Computed values

Formula  Symmetry  Functional  Result
U4GdN4S5  I4/mmm, #139  DFT (r2SCAN)  sizes of spin moments (with spin-orbit coupling, Gd) 6.94 μB; net spin moment (with spin-orbit coupling) 2.71 μB per formula unit
PtSr2GeN  P2_1/m, #11  DFT (r2SCAN)  colour CIELAB (L*) 69; colour CIELAB (a*) -2; colour CIELAB (b*) 15; colour CIELAB (C*) 15